product complex of the gas-phase protonolysis V(N(CH<sub>3</sub>)<sub>2</sub>)4 + N<sub>2</sub>H<sub>4</sub> → V(N(CH<sub>3</sub>)<sub>2</sub>)3(NH<sub>2</sub>NH) + HN(CH<sub>3</sub>)<sub>2</sub>, multiplicity: doublet; PBE0-D3(BJ)//ωB97X-D3(BJ) (remark: not checked against measurements); enthalpy relative to the separated reactants at 298 K: -29.0 kJ/mol
product complex of the gas-phase ligand exchange Ru(acac)2(CO)2 + SiH2I2 → Ru(acac)I(CO)2 + SiH2IOC(CH3)(CHC(CH3)(O)), singlet; acac: acetylacetonate; PBE0-D3(BJ)//ωB97X-D3(BJ) (remark: not checked against measurements); enthalpy relative to the separated reactants at 298 K: -93.6 kJ/mol
the reactant complex of the gas-phase protolysis NiCl2 + (CH3)2NNH2 → Ni(CH3N(CH3)NH)Cl + HCl, triplet; ωB97M-V//ωB97X-D3(BJ) (remark: not checked against measurements); enthalpy relative to the separated reactants at 298 K: -136.3 kJ/mol
reactant complex of the gas-phase protolysis TaH2Cp2(OH) + H2O → TaHCp2(OH)2 + H2, calculated as a singlet; ωB97M-V//ωB97X-D3(BJ) (remark: not checked against measurements); enthalpy relative to the separated reactants at 298 K: -44.0 kJ/mol
product complex of the gas-phase protonolysis Al(N(CH<sub>3</sub>)<sub>2</sub>)3 + N<sub>2</sub>H<sub>4</sub> → Al(N(CH<sub>3</sub>)<sub>2</sub>)2(NH<sub>2</sub>NH) + HN(CH<sub>3</sub>)<sub>2</sub>, calculated as a singlet; ωB97M-V//ωB97X-D3(BJ) (remark: not checked against measurements); enthalpy relative to the separated reactants at 298 K: -115.7 kJ/mol
intermediate complex in the ligand exchange RhCl3 + Ga(CH3)3 → Rh(CH3)Cl2 + Ga(CH3)2Cl in the gas phase, singlet state, after bond formation but before bond cleavage; ωB97M-V//ωB97X-D3(BJ) (remark: not checked against measurements; a ground state's spin is unsure); enthalpy relative to the separated reactants at 298 K: -133.7 kJ/mol
RhCl3·CH3C(O)OH adduct preceding gas-phase protolysis to Rh(CH3C(O)O)Cl2 and HCl, spin singlet; PBE0-D3(BJ)//ωB97X-D3(BJ) (remark: not checked against measurements; a ground state's spin is unsure); enthalpy relative to the separated reactants at 298 K: -118.0 kJ/mol
gas-phase adduct of CuI with H<sub>2</sub>O<sub>2</sub> preceding protonolysis to Cu(OOH) and HI, calculated as a singlet; PW6B95-D3(BJ)//ωB97X-D3(BJ) (remark: not checked against measurements); enthalpy relative to the separated reactants at 298 K: -78.9 kJ/mol
intermediate of the gas-phase ligand exchange AlH(CH3)2 + Al(N(CH3)2)3 → Al(N(CH3)2)(CH3)2 + AlH(N(CH3)2)2, singlet state, after bond formation but before bond cleavage; PBE0-D3(BJ)//ωB97X-D3(BJ) (remark: not checked against measurements); enthalpy relative to the separated reactants at 298 K: -177.9 kJ/mol
product complex of the gas-phase ligand exchange MoOCl3 + Al(N(CH3)2)3 → MoO(N(CH3)2)Cl2 + Al(N(CH3)2)2Cl, multiplicity: doublet; PBE0-D3(BJ)//ωB97X-D3(BJ) (remark: not checked against measurements); enthalpy relative to the separated reactants at 298 K: -280.1 kJ/mol
gas-phase adduct of BBr<sub>3</sub> with CH<sub>3</sub>SH preceding protonolysis to BBr<sub>2</sub>SCH<sub>3</sub> and HBr, calculated as a singlet; ωB97M-V//ωB97X-D3(BJ) (remark: not checked against measurements); enthalpy relative to the separated reactants at 298 K: -48.1 kJ/mol
product complex (PC) for the ligand exchange RhCl(PF3)2(g) + Al(C2H5)3(g) → Rh(C2H5)(PF3)2(g) + Al(C2H5)2Cl(g), spin singlet; PBE0-D3(BJ)//ωB97X-D3(BJ) (remark: not checked against measurements); enthalpy relative to the separated reactants at 298 K: -199.8 kJ/mol